Calculated properties

Ge11Sn5 (P1, #1), neutral Ge vacancy defect (site 11 of 11), 48-atom supercell, Ge-rich conditions by DFT-r2SCAN → E_form 1.2 eV
CuS7SiY3 (P63, #173), Cl-on-S substitution (site 1 of 3), 1-in-28 replacement by DFT-r2SCAN → substitution energy E_sub 1.3 eV